## barite-type BaCrO₄
r²SCAN+U results
magnetization M: 0.00 μB per atom

## LiTh2Te3 in R3m
r²SCAN+rVV10 results
magnetization M: 0.00 μB per atom